Simulation summary

Calculations on Li2BiSe3 (P-1) with DFT-HSE06 yield a theoretical smallest direct gap of 1.54 eV and a theoretical Eg (with SOC) of 1.21 eV. With DFT-HSE06, we obtain for hexagonal yttrium indium oxide (P63/mmc, #194) a theoretical smallest direct gap of 4.01 eV. Calculations on tetragonal Sr4Bi2O (I4mm, #107) with r2SCAN0 yield a theoretical smallest direct gap of 2.47 eV, a ρ_calc of 5.92 g/cm^3 and an energy relative to the most stable decomposition products of -69 meV/atom. With DFT-HSE06, we obtain for Cs2LiVO4 (Cmc21) a theoretical smallest direct gap of 5.71 eV. Calculations on tetragonal Rb3ZnH5 (I4/mcm, #140) with DFT-HSE06 yield a theoretical smallest direct gap of 4.39 eV. Calculations on Ag2Ga2Se3S (C2) with DFT-HSE06 yield a theoretical smallest direct gap of 1.65 eV and a theoretical Eg (with SOC) of 1.61 eV. Calculations on monoclinic Ba8Bi4O17 (Cm, #8) with DFT-HSE06 yield a theoretical smallest direct gap of 1.90 eV. Calculations on monoclinic scandium chloride (C2/m, #12) with DFT-HSE06 yield a theoretical smallest direct gap of 5.07 eV.